nitrided SiO2 layer on the basal faces of 4H-SiC, interstitial H (charge +1; 0.1 Å into the amorphous SiO2 from the interface at the C face (000-1) of 4H-SiC; nearest its centre are H at 0.0 Å, N at 1.0 Å and O at 2.3 Å) in a stack / PBEsol on HSE06 geometries (remark: atoms' shifts narrowly missed their lab check; one small model of the interface) / initial-state C 1s binding-energy shift caused by the defect (one atom 3.1 Å from the defect's centre): 0.55 eV / initial-state O 1s binding-energy shift caused by the defect (one atom 3.2 Å from the defect's centre): 0.47 eV / initial-state N 1s binding-energy shift caused by the defect (mean over 2 atoms 3.2 Å from the defect's centre): 0.56 eV / initial-state C 1s binding-energy shift caused by the defect (mean over 2 atoms 3.2 Å from the defect's centre): 0.54 eV / initial-state Si 2p binding-energy shift caused by the defect (one atom 3.2 Å from the defect's centre): 0.55 eV / initial-state N 1s binding-energy shift caused by the defect (one atom 3.3 Å from the defect's centre): 0.56 eV